{"compound": "HfZr2SnTe8", "space_group": "Cm", "method": "r²SCAN+D3(BJ)", "⟨d⟩ from the Te site to its 3 NNs [Å]": 2.915}
{"compound": "zirconium titanium tin telluride ZrTiSn2Te8", "space_group": "P2/m, No. 10", "method": "PBE+D3(BJ)", "⟨d⟩ from the Te site to its 3 NNs [Å]": 2.900}